First-principles data

formula & space group & case & measured & functional & remark & result \\
\hline
GeSi4 & R3m, No. 160 & point defect Si_i⁰, 40-atom cell, Si-rich growth conditions & - & PBE & doubtful: it includes the strain energy of another functional's geometry & formation energy 3.77 eV \\
In2AlAs2Sb & P3m1, No. 156 & point defect Si_Sb, on 1 of 4 sublattice sites & - & PBEsol & - & calculated energy gap between occupied and unoccupied states 0.000 eV \\
antifluorite K2PtCl6 & Fm-3m, No. 225 & point defect Sr_K, on 1 of 8 sublattice sites & - & PBEsol & doubtful & total spin moment per cell 0.200 μB; largest local spin magnetic moment μ_spin 0.023 μB \\
LiF(0 0 1) slab & - & film 4.0 angstroms in thickness & LiF (Fm-3m): surface energy 0.34 J/m² (single crystal) & rSCAN & doubtful: it includes the strain energy of another functional's geometry & surface energy per unit area 0.45 J m-2 \\